Calculations on the (101) surface of IrO2 (P42/mnm) (12.9 Å film) with HSE06 yield a work function Φ of 5.5 eV.
Calculations on the (11-20) surface of PtAuAg2 (R-3m) (8.4 Å film) with r²SCAN yield a mean distance to the closest neighbouring atom of 2.746 Å, a separation of the film's two opposite outermost atomic planes of 7.151 Å and a shortest interatomic contact of 2.592 Å.
With HSE06, we obtain for Mg₂GaHg₅Te₈ (I4̄2m) (pair in the far arrangement) (remark: doubtful) a total spin magnetic moment of the cell of 0.000 Bohr magnetons and a maximum local spin moment of 0.000 Bohr magnetons.
Calculations on Pb₂CdSeTe₂ (Imm2) with HISS+SOC (remark: doubtful: the gap is so narrow that the bands may be crossed or inverted) yield a calculated direct gap E_g,dir of 0.933 eV.
With HSE06, we obtain for La₄Fe₂AlGaC₂ (I4/mmm) (remark: doubtful) a bulk elastic modulus of 72 GPa.
With r²SCAN, we obtain for the (010) surface plane of Nb₅Te (Cmmm) (film 20.6 angstroms in thickness) a surface energy γ of 2.9 J/m^2.
Calculations on Au₂GeSb (Pmmn) with r²SCAN+SOC (remark: doubtful: it includes the strain energy of another functional's geometry) yield an enthalpy of formation of 0.1 eV per atom.
With r²SCAN, we obtain for TaPd₈ (I4/mmm) an electronic DOS in a window of about ±0.2 eV centered on the Fermi energy of 0.697 states/eV per atom.
With PET-OMAD-S (machine-learned potential), we obtain for RhPd4Zn5 (P4/mmm) (remark: without LO-TO splitting) a top zone-centre optical mode of 214 cm-1.
With r²SCAN, we obtain for the (001) surface of BaIr4Si4 (I4/m) (4.1 Å film) (remark: doubtful) an electronic DOS in a window of about ±0.2 eV centered on the Fermi energy of 0.597 states/eV per atom.
With PBEsol, we obtain for the (110) surface plane of B1 NdN (film 3.5 angstroms in thickness) a total magnetic moment per atom of 1.5 μB per atom.
With BEEF-vdW, we obtain for Co substituting for Ni in V7Ni (Im-3m) (1 in 4) an electronic DOS in a window of about ±0.4 eV centered on the Fermi energy of 1.436 states/eV per atom.
Calculations on rocksaline MgMoN₂ with PBEsol yield an average electron effective mass of 0.59 m_e.
With r²SCAN, we obtain for the (11-20) surface of YScCSe (P63mc) (9.0 Å film) a CBM depth below vacuum of 3.5 eV.
With r²SCAN, we obtain for a neutral O vacancy (next to 1 Mn and 2 Pt) in a sheet of MnPt₃O₈ (36-atom simulation cell) (remark: not the ground state) a total spin magnetic moment of the cell of 9 Bohr magnetons and a maximum local spin moment of 2.880 Bohr magnetons.
With r²SCAN+D3(BJ), we obtain for Bi substituting for Te in Pt₃TeSSe₄ (P3m1) (1 in every 4 substituted) an electronic DOS in a window of about ±0.4 eV centered on the Fermi energy of 0.215 states/eV per atom.
Calculations on the (100) surface plane of HgZn₂SSe₂ (I4̄m2) (film 6.0 angstroms in thickness) with PBEsol yield a calculated direct gap E_g,dir of 1.175 eV.
With PBEsol, we obtain for a (100) thin film of CrCo₅ (thickness ≈ 7 Å, indexed as {110} in the underlying cubic cell, Fe substituted for the outermost Co) (remark: doubtful) a work function Φ of 4.3 eV.
With r²SCAN+rVV10, we obtain for Ti₆PtGe₂ (P6̄2m) an electronic DOS in a window of about ±0.4 eV centered on the Fermi energy of 0.924 states/eV per atom.
With LDA+U, we obtain for a freestanding sheet of Mn₂GeI₆ (P3̄1m) (2-layer) (remark: not the ground state) a calculated band gap E_g of 2.4 eV.
Calculations on Al₃BN₂P₂ (P3m1) with r²SCAN yield an electronic DOS in a window of about ±0.4 eV centered on the Fermi energy of 0.039 states/eV per atom.
With PBEsol, we obtain for Zr2PtNiGe4 (Pm) a unit-cell parameter a of 5.621 Å, a b-axis length of 3.792 Å and a c-axis lattice parameter of 6.380 Å.
With r²SCAN, we obtain for the (101) surface plane of CaLa₂Pt₂ (P4/mbm) (film 14.4 angstroms in thickness) a surface energy γ of 1.0 J/m^2.
With MS-PBEl, we obtain for RbYTlInI₆ (R3) (remark: doubtful) an average electron effective mass of 2.16 m_e.
With r²SCAN, we obtain for Ni substituting for Au in Mg2AuSn (P4/mmm) (1 in 8) a unit-cell parameter a of 3.300 Å, a c-axis lattice parameter of 7.443 Å, a mean distance between the dopant and its 8 nearest neighbours of 2.752 Å and a relative change in volume per atom of -1.769 %.
With HSE06, we obtain for a neutral In-on-Yb antisite defect in C15b YbCu₄In (24-atom simulation cell) an electronic DOS in a window of about ±0.4 eV centered on the Fermi energy of 0.364 states/eV per atom.
With r²SCAN+D3(BJ)-ATM+SOC, we obtain for the (010) surface of FrNa2Bi (Pmmn) (7.6 Å film) a CBM depth below vacuum of 2.3 eV.
With HSE06, we obtain for a neutral Mg vacancy in Mg₂CrCo₃S₈ (R3̄m) (28-atom simulation cell, with respect to the elemental phases) (remark: not the ground state; doubtful: it includes the strain energy of another functional's geometry) a formation energy E_f of 5.2 eV.
With rVV10, we obtain for P substituting for Te (6-fold site) in As₂Te₃ (P1̄) (1 in every 21 substituted) a ΔE_sub of 0.7 eV.
With PBEsol, we obtain for NaLiBe₂As₂ (P3̄m1) a bulk elastic modulus of 48 GPa.
Calculations on Sr₂Ca₄La (P3m1) with PBEsol (remark: without LO-TO splitting) yield a top zone-centre optical mode of 143 cm-1.
Calculations on a neutral Zn interstitial in La₂Zn₄InGa₃ (P4̄m2) (30-atom simulation cell) with HSEsol yield an electronic DOS in a window of about ±0.4 eV centered on the Fermi energy of 0.214 states/eV per atom.